[r²SCAN] amorphous Ga-Zn oxide (Ga:Zn = 1:1), Zn atom (bonded to 4 O; 3.55 Å from the defect) at an O vacancy holding one H (charge +1; as H on metal; the missing O was bonded to 2 Ga and 2 Zn; nearest metals Ga at 1.8 Å, Zn at 2.0 Å, Ga at 2.5 Å, Zn at 2.7 Å and Zn at 2.9 Å) (remark: such values missed their lab check; a learned potential made the glass): ⁶⁷Zn NQCC (C_Q) = -18.4 MHz, asymmetry ηQ of the quadrupole coupling tensor = 0.59